Simulation summary

Crystal & Symmetry & Method & Volume [Å³ per atom] \\
\hline
Ti4N3 & Cmmm & PBEsol & 11 \\
WMo5 & P-3m1 & TM & 16 \\